[r2SCAN+rVV10] OH-covered monoclinic HfO₂(1̄11) (2.3 terminal OH nm⁻², 2.3 bridging OH nm⁻²), band of the antisymmetric Ru-C stretch of CH bonded to two C and Ru (one mode per cell) at the reacting site after the step O-H* + RuCp2 → O-Ru(C5H5)* + CpH, supercell cross-section 1.3 nm² (remark: not checked against measurements; the product may have lower forms; less sure, as it couples to atoms that were held): infrared band strength per cell for out-of-plane polarisation = 1.3 km/mol
[r2SCAN+rVV10] bare Ir(111), band of the C-H stretch of CH bonded to two C and Ru (the lower in wavenumber of 2 such; one mode per cell) at the reacting site after the step Ru(EtCp)2 → C14H17Ru* + H* (Ru(EtCp)2 dissociates at a C-H bond of an ethyl's CH3), 1.0 nm² cell (remark: not checked against measurements; the product may have lower forms): infrared band strength per cell for out-of-plane polarisation = 0.3 km/mol
[rev-vdW-DF2] α-cristobalite SiO₂(101) with a single-silanol density of 4.9 nm⁻², band of the O-H stretch of weakly hydrogen-bonded OH bonded to Si (the higher in wavenumber of 2 such; 2 modes per cell) at the reacting site before the step Sn-O-H* + HfCl4 → Sn-O-HfCl3* + HCl (earlier: SnCl4 binds at O-H and loses Cl as HCl, then H2O replaces the grafted group's Cl with OH, releasing HCl (three times)), supercell cross-section 1.6 nm² (remark: not checked against measurements): infrared band strength per cell for out-of-plane polarisation = 17 km/mol
[rev-vdW-DF2] pristine Ru(0001), band of the C-H stretch of CH3 bonded to N (the 4th highest in wavenumber of 4 such; one mode per cell) at the reacting site after the step Ti(NMe2)4 → Ti(NMe2)3* + NMe2*, supercell cross-section 1.0 nm² (remark: not checked against measurements; the product may have lower forms): infrared band strength per cell for out-of-plane polarisation = 0.5 km/mol